Calculated properties

## LaYSc2O6 (Cm), +1% biaxial strain in the (001) plane
vdW-DF-cx results
me*: 1.40 mₑ

## HfSSe (C2/m), +1.5% shear strain between [010] and [001]
optB88-vdW results
remark: doubtful
me*: 0.46 mₑ

## Al₄SSe₃ (P3m1), +2.4% biaxial strain in the (0001) plane
r²SCAN+rVV10 results
me*: 0.46 mₑ

## BaCaZr2O6 (Fm-3m)
PBEsol+U results
me*: 0.49 mₑ

## CsNaSe (F4̄3m)
PBE results
me*: 0.30 mₑ

## C₅Si₃Sn₂ (R3m), +1% biaxial strain in the (10-10) plane
PBEsol results
me*: 0.32 mₑ

## AlF3 (Pm-3m), -3% biaxial strain in the (001) plane
r2SCAN results
me*: 0.58 mₑ

## HgTe₄Zn₃ (P3m1)
PBEsol results
remark: doubtful: the gap is so narrow that the bands may be inverted
me*: 0.03 mₑ